Simulation summary

* Se-decorated O vacancy near the interface of amorphous Al₂O₃ on amorphous InGaZnO₄, a-Al₂O₃ side of interface 1, d = 0.6 Å: HISS (remark: one site in one model; shallow levels aren't counted; the passivant doesn't stay bonded at the defect; includes a wider rearrangement of the stack; its depth differs with its charge) stable charge with the Fermi level at the VBM of amorphous InGaZnO4 4 e, stable charge with the Fermi level at the CBM of amorphous InGaZnO4 0.00 e